Within r2SCAN+SOC, a substitutional hafnium impurity at the titanium site (Hf_Ti) (site 1 of 5) in TiAl (No. 156) (1 of 20 replaced) (remark: doubtful: it includes the strain energy of another functional's geometry) is found to have a substitutional energy of 0.22 eV.
a (311)-oriented BaBi3 surface (No. 221) (7.6 Å slab) was studied in r2SCAN, where its average distance from each atom to its closest neighbor equals 3.301 Å, its extent of the slab's atomic coordinates along the surface normal equals 6.141 Å and its closest atom–atom distance equals 2.972 Å.
Within optPBE-vdW, a neutral copper vacancy (V_Cu) (11-fold site) in Cu7Zn2 (No. 189) (Zn-rich limit, 27-atom supercell) (remark: doubtful: it includes the strain energy of another functional's geometry) is found to have a ΔE_f of 0.53 eV.
SrYCuSTe2 (No. 63) was studied in PBEsol, where its photon energy at which the absorption coefficient reaches 10 μm⁻¹ equals 2.132 eV, its reflectivity at 589 nm equals 35.83 %, its RI at 589 nm equals 3.934, its extinction coefficient at 589 nm equals 0.425, its RI at 193 nm equals 1.865 and its extinction coefficient at 193 nm equals 2.183.
a (11-20)-oriented ordered ZnSe0.6Te0.4 surface (No. 160) (8.2 Å slab) was studied in PBEsol, where its E_surf equals 0.32 J/m2.
Within r2SCAN-L, MoO2 (Fm-3m) is found to have a theoretical largest energy gap near the Fermi level of 1.046 eV and a theoretical energy gap between occupied and unoccupied states of 1.046 eV.
Y2Se2Te (No. 71) was studied in revM11, where its theoretical largest energy gap near the Fermi level equals 6.999 eV and its theoretical energy gap between occupied and unoccupied states equals 6.999 eV.
HfTeH2 (R3m) was studied in HSE06, where its theoretical energy band gap equals 0.82 eV.
Mg3CdZn2Se6 (No. 8) was studied in PBEsol+D3(BJ), where its theoretical largest energy gap near the Fermi level equals 1.401 eV and its theoretical energy gap between occupied and unoccupied states equals 1.401 eV.
Within MS0, a slab cut parallel to the (001) plane of Ba3Pd3Cu (approximately 15 Å thick, indexed in the unit cell of the ordered structure) is found to have a vacuum work function of 2.44 eV.
Within HSE06, WAlO4 (No. 14) (remark: doubtful: it includes the strain energy of another functional's geometry) is found to have a formation enthalpy of -2.34 eV per atom.
Within HISS, a (010)-oriented CrPt5 surface (No. 65) (11.7 Å slab) (remark: doubtful) is found to have a vacuum work function of 5.52 eV.
Within r2SCAN, SnGePb5Si (No. 16) is found to have an average distance from Pb to its 4 nearest neighbors of 2.869 Å.
Within LDA, a substitutional chromium impurity at the tungsten site (Cr_W) in WRh3 (No. 194) (1 of 6 replaced) (remark: doubtful: it includes the strain energy of another functional's geometry) is found to have a substitutional energy of 1.03 eV.
Within HSE06, the (100) surface of LaRhNiSi2 (P4/nmm) (8.2 Å film) is found to have an electronic density of states near the Fermi level (within about 0.2 eV) of 0.421 states/eV per atom.
A substitutional phosphorus impurity at the nitrogen site (P_N) (site 1 of 3) in Zr7C2N5 (No. 2) (1 of 10 replaced) was studied in SOGGA (remark: doubtful: it includes the strain energy of another functional's geometry), where its substitutional energy equals 2.96 eV.
Within PBEsol, a substitutional vanadium impurity at the titanium site (site 2 of 2) in Zr2Ti4CrN7 (No. 139) (V doping level: 25%) (remark: not the ground state) is found to have a spin polarization near the Fermi level of 4.48 %.
A neutral hafnium vacancy (Vac_Hf) in HfNb2V3N6 (No. 156) (supercell of 48 atoms) was studied in OFR2, where its electronic density of states near the Fermi level (within about 0.4 eV) equals 0.375 states/eV per atom.
Within PBEsol, Sr2Pt4AlGe3 (P-4m2) is found to have an electronic density of states near the Fermi level (within about 0.4 eV) of 0.546 states/eV per atom.
Within PBEsol, BaSr2Zn (P4mm) is found to have a compression modulus of 16 GPa.
Within PET-OMat-S (machine-learned potential), a (110)-oriented InNiGe surface (No. 216) (4.2 Å slab) is found to have an E_surf of 0.79 J/m2.
a (11-20)-oriented NbAuSe2 surface (No. 194) (8.5 Å slab) was studied in r2SCAN+SOC (remark: doubtful: it includes the strain energy of another functional's geometry), where its E_surf equals 0.93 J/m2.
Within optB88-vdW, a substitutional antimony impurity at the palladium site (Sb_Pd) (site 2 of 2) in Pd2Al (No. 62) (1 of 16 replaced) is found to have an electronic density of states near the Fermi level (within about 0.4 eV) of 0.274 states/eV per atom.
Within LDA, a substitutional platinum impurity at the iridium site (Pt_Ir) in IrGe4 (No. 152) (1 of 6 replaced) is found to have an electronic density of states near the Fermi level (within about 0.4 eV) of 0.235 states/eV per atom.
A neutral rhodium vacancy (Vac_Rh) in V6RhGa (No. 200) (vs. pure elements, 32 atoms/cell) was studied in PET-OMat-S (machine-learned potential), where its ΔE_f equals 4.03 eV.
Within MACE-MPA-0 (machine-learned potential), the (101) surface of RhNi2Zn3 (P4/mmm) (11.0 Å film) is found to have an E_surf of 1.82 J/m2.
A substitutional phosphorus impurity at the sulfur site (P_S) in In6Se5S (No. 156) (1 of 4 replaced) was studied in RS-DDH, where its total spin magnetic moment of the cell equals 1 Bohr magnetons and its largest local spin magnetic moment μ_spin equals 0.217 Bohr magnetons.
BSe (No. 164) was studied in PET-MAD-S 1.6+D3(BJ) (machine-learned potential) (remark: doubtful: it relaxed to a cell whose proportions differ from the given one's by over 8%), where its volume equals 15.7 A^3/atom.
Within r2SCAN, a neutral boron interstitial defect (B_i) in LaScNi10 (No. 47) (supercell of 24 atoms) is found to have a max. displacement of host atoms of 1.653 Å.
Within r2SCAN+rVV10, a neutral Sc vacancy in Sc2CoAl3 (P63/mmc) (36-atom cell, from the pure elements) (remark: doubtful: it includes the strain energy of another functional's geometry) is found to have a ΔE_f of 2.88 eV.
Within r2SCAN+D3(BJ)-ATM, RuPt12Pd3 (P4/mmm) is found to have an electronic density of states near the Fermi level (within about 0.4 eV) of 1.416 states/eV per atom.
A neutral yttrium vacancy (V_Y) in YNiBi (No. 119) (24-atom supercell at +2% (001) epitaxial strain) was studied in PBEsol, where its mean radial displacement of the defect's first coordination shell (positive outward) equals 0.019 Å and its max. displacement of host atoms equals 0.111 Å.